Rh(CH3C(O)CHC(CH2)O)(C2H4)2 adsorbed on Rh(111) precovered with 23.5 B per nm², surface cell area 1.57 nm² by rev-vdW-DF2 (remark: the surface itself rearranges; the layer rearranges into a lower form than its reference; the search may have missed a lower arrangement of the layer) → minimum bond length from adsorbed-species rhodium to surface boron 2.09 angstrom, minimum bond length from adsorbed-species carbon to surface boron 1.61 angstrom, minimum bond length from adsorbed-species oxygen to surface boron 1.40 angstrom, largest Rh-C bond length inside the adsorbate 2.31 angstrom, length of the longest C-C bond within the adsorbed species 1.53 angstrom, largest Rh-O bond length inside the adsorbate 2.27 angstrom